DFT results

r2SCAN meta-GGA predicts that BaGeN2 (Cmce) (at 300 K) has a frequency below which heat is carried (50%) of 54 cm-1 and a frequency below which heat is carried (90%) of 309 cm-1.
r2SCAN meta-GGA predicts that cubic barium difluoride (Fm-3m) (at 300 K) has a frequency below which heat is carried (50%) of 48 cm-1 and a frequency below which heat is carried (90%) of 131 cm-1.
r2SCAN meta-GGA gives NiPd3S4 (P42/m) (at 300 K) a frequency below which heat is carried (50%) of 57 cm-1 and a frequency below which heat is carried (90%) of 110 cm-1.
r2SCAN+rVV10 gives NNaSn (P63mc) (at 300 K) a frequency below which heat is carried (50%) of 96 cm-1 and a frequency below which heat is carried (90%) of 161 cm-1.
r2SCAN+U predicts that GaMgO4V (P4122) (at 300 K) has a frequency below which heat is carried (50%) of 84 cm-1 and a frequency below which heat is carried (90%) of 161 cm-1.
r2SCAN meta-GGA gives Al2AsCuSe2 (I-4m2) (at 600 K) a frequency below which heat is carried (50%) of 42 cm-1 and a frequency below which heat is carried (90%) of 112 cm-1.
r2SCAN+rVV10 gives AgBaLaSeTe2 (Cmcm) (at 300 K) a frequency below which heat is carried (50%) of 33 cm-1 and a frequency below which heat is carried (90%) of 81 cm-1.
r2SCAN+U gives perovskite calcium manganate (Pnma) (at 300 K) a frequency below which heat is carried (50%) of 99 cm-1 and a frequency below which heat is carried (90%) of 295 cm-1.